1. ordered Cd0.5Hg0.5S (P3m1): GW (G₀W₀@PBE) calculated band gap 0.62 eV
2. CuCrAsI (R3m), +3% biaxial strain in the (0001) plane: DFT-PBE calculated band gap 0.00 eV